Calculated properties

With GLLB-SC, we obtain for CdPb2I6 in No. 156 a m_e* of 0.67 mₑ.